{"formula": "intermetallic WPd7Pt", "sg": "Imm2", "xc": "mBEEF", "density of states N(E) averaged over approximately E_F ± 0.4 eV [states/eV per atom]": 0.776}